monoclinic Al₄Sc₃Si₄Y [Cm]
functional: SevenNet-0 (machine-learned potential)
bulk modulus: 91 GPa

orthorhombic AlLa₂Te [Cmcm]
functional: PBEsol
bulk modulus: 54 GPa

trigonal F₆LiRbTe [P312]
functional: PBEsol
bulk modulus: 23 GPa

hexagonal IrNiTa [P6₃/mmc]
functional: PET-OMat-S (machine-learned potential)
bulk modulus: 263 GPa